DFT results

At the DFT-r2SCAN level, orthorhombic In2PtBa [Cmcm] shows an interband ε2 at 0.5 eV of 50, an interband ε2 at 0.75 eV of 45, an interband ε2 at 1 eV of 28, an interband ε2 at 1.25 eV of 19, an interband ε2 at 1.5 eV of 19 and an interband ε2 at 2 eV of 15. According to r²SCAN+rVV10, trigonal AuSb2 [P-3m1] has an interband ε2 at 0.5 eV of 65, an interband ε2 at 0.75 eV of 66, an interband ε2 at 1 eV of 61, an interband ε2 at 1.25 eV of 52, an interband ε2 at 1.5 eV of 44 and an interband ε2 at 2 eV of 19. According to DFT-r2SCAN, trigonal ZnPt2Sc3 [P-3m1] has an interband ε2 at 0.5 eV of 56, an interband ε2 at 0.75 eV of 38, an interband ε2 at 1 eV of 28, an interband ε2 at 1.25 eV of 24, an interband ε2 at 1.5 eV of 13 and an interband ε2 at 2 eV of 7.7. According to DFT-r2SCAN, tetragonal InCu3La2Ge4 [P-4m2] has an interband ε2 at 0.5 eV of 46, an interband ε2 at 0.75 eV of 36, an interband ε2 at 1 eV of 28, an interband ε2 at 1.25 eV of 28, an interband ε2 at 1.5 eV of 27 and an interband ε2 at 2 eV of 23.